DFT results

At the r2SCAN+rVV10 level, SnSbTe2Cl in R3m shows a mass density of 5.55 g/cm³, an energy above the convex hull of competing phases of 44 meV per atom and an E_coh per atom of 2.96 eV per atom. According to r2SCAN+rVV10, Bi2CsClF6 in P-3m1 has a mass density of 6.57 g/cm³, an energy above the convex hull of competing phases of 48 meV per atom and an E_coh per atom of 3.81 eV per atom. According to r²SCAN, KTlBi2S4 in P2/m has a mass density of 6.00 g/cm³, an energy above the convex hull of competing phases of -1 meV per atom and an E_coh per atom of 3.13 eV per atom. In the lab, HfH2 (I4/mmm) shows a density of 11.4 g/cm³ (tetragonal, 298 K). According to r²SCAN, tetragonal HfH2 has a mass density of 11.62 g/cm³, an energy above the convex hull of competing phases of -49 meV per atom, an E_coh per atom of 4.24 eV per atom and a density of states at the Fermi level of 0.15 per eV per atom. At the r2SCAN+rVV10 level, the strontium tin selenide SrSnSe2 in Pm shows a mass density of 5.44 g/cm³ and an E_coh per atom of 4.12 eV per atom. According to r²SCAN, the lithium silver bromide LiAgBr2 in R-3m has a mass density of 5.03 g/cm³, an energy above the convex hull of competing phases of 20 meV per atom and an E_coh per atom of 2.86 eV per atom. According to r2SCAN+D4, LiPH2Se2 in C2/m has a mass density of 2.98 g/cm³ and an energy above the convex hull of competing phases of 5 meV per atom. At the r²SCAN level, the cobalt nickel beryllium boride Co2NiBe2B in P-3m1 shows a mass density of 7.05 g/cm³, an E_coh per atom of 4.94 eV per atom and a density of states at the Fermi level of 0.23 per eV per atom. At the r2SCAN+rVV10 level, CaHBO3 in P21 shows a mass density of 2.62 g/cm³, an energy above the convex hull of competing phases of 9 meV per atom and an E_coh per atom of 5.84 eV per atom. At the r2SCAN+rVV10 level, the rubidium sodium niobium oxide RbNa2Nb3O9 in P6mm shows a mass density of 4.35 g/cm³, an energy above the convex hull of competing phases of 66 meV per atom and an E_coh per atom of 5.98 eV per atom. According to r2SCAN+D4, CdHgAsBr in Pmma has a mass density of 6.28 g/cm³ and an energy above the convex hull of competing phases of 11 meV per atom. At the r²SCAN level, the yttrium aluminum silicide YAlSi in P-6m2 shows a mass density of 3.97 g/cm³, an E_coh per atom of 4.79 eV per atom and a density of states at the Fermi level of 0.124 per eV per atom.